* an intermediate of the gas-phase ligand exchange HfF4 + Al(CH3)2Cl → HfClF3 + Al(CH3)2F, singlet, with both the old and the new bonds: PBE0-D3(BJ)//ωB97X-D3(BJ) (remark: not checked against measurements) ΔH_298 with respect to the isolated reactants -107.0 kJ mol⁻¹
* intermediate in the gas-phase exchange of ligands between WCl5 and AlH3 to give WHCl4 and AlH2Cl, doublet, with both the old and the new bonds, off the path: r2SCAN-D4//ωB97X-D3(BJ) (ωB97X-V for some structures) (remark: not checked against measurements; strong spin-orbit coupling is left out) ΔH_298 with respect to the isolated reactants -148.9 kJ mol⁻¹
* the reactant complex of the gas-phase ligand exchange Mo(CH2CHCH2)Cp(CO)2 + AlCl3 → MoCpCl(CO)2 + Al(CH2CHCH2)Cl2, singlet: ωB97M-V//ωB97X-D3(BJ) (remark: not checked against measurements) ΔH_298 with respect to the isolated reactants -99.2 kJ mol⁻¹
* the product complex of the gas-phase reaction Hf(CH3)2Cp2 + SiF(OSiH3)3 → Hf(CH3)Cp2F + Si(CH3)(OSiH3)3, singlet; second reactant: a molecular model of a fluoride; surface modeled: silica: ωB97M-V//ωB97X-D3(BJ) (remark: not checked against measurements) ΔH_298 with respect to the isolated reactants -111.3 kJ mol⁻¹
* reactant complex of the gas-phase oxidative addition Rh(acac) + H2O → RhH(acac)(OH), triplet; acac: acetylacetonate: r2SCAN-D4//ωB97X-D3(BJ) (remark: not checked against measurements; a ground state's spin is unsure) ΔH_298 with respect to the isolated reactants -70.6 kJ mol⁻¹
* product complex of the gas-phase abstraction Ru(C2H5)Cp(CO)2 + OH → Ru(CH3CH)Cp(CO)2 + H2O, total electron spin 1/2: PW6B95-D3(BJ)//ωB97X-D3(BJ) (remark: not checked against measurements) ΔH_298 with respect to the isolated reactants -112.0 kJ mol⁻¹
* encounter complex for gas-phase conversion of WOCl4 and BH3 into WH(O)Cl3 and BH2Cl by ligand exchange, singlet spin state: PW6B95-D3(BJ)//ωB97X-D3(BJ) (remark: not checked against measurements) ΔH_298 with respect to the isolated reactants -60.3 kJ mol⁻¹
* encounter complex for gas-phase conversion of TaI5 and BH3 into TaHI4 and BH2I by ligand exchange, singlet spin state: r2SCAN-D4//ωB97X-D3(BJ) (remark: not checked against measurements) ΔH_298 with respect to the isolated reactants -34.5 kJ mol⁻¹
* encounter complex for gas-phase conversion of MoF6 and Al(CH3)3 into Mo(CH3)F5 and Al(CH3)2F by ligand exchange, singlet spin state: r2SCAN-D4//ωB97X-D3(BJ) (remark: not checked against measurements) ΔH_298 with respect to the isolated reactants -27.0 kJ mol⁻¹
* reactant complex of the gas-phase abstraction Ru(PhEt)(chd) + H → Ru(cyclo[C(CH2CH2)CHCHCHCHCH])(chd) + H2, doublet; PhEt: ethylbenzene, chd: 1,3-cyclohexadiene: ωB97M-V//ωB97X-D3(BJ) (remark: not checked against measurements) ΔH_298 with respect to the isolated reactants 2.5 kJ mol⁻¹
* the reactant complex of the gas-phase protolysis NbCl5 + HCOOH → Nb(HCOO)Cl4 + HCl, singlet: PW6B95-D3(BJ)//ωB97X-D3(BJ) (remark: not checked against measurements) ΔH_298 with respect to the isolated reactants -72.0 kJ mol⁻¹
* an intermediate of the gas-phase ligand exchange Ti(CH3)Cl3 + Al(CH3)3 → Ti(CH3)2Cl2 + Al(CH3)2Cl, singlet, with both the old and the new bonds: r2SCAN-D4//ωB97X-D3(BJ) (remark: not checked against measurements) ΔH_298 with respect to the isolated reactants -27.2 kJ mol⁻¹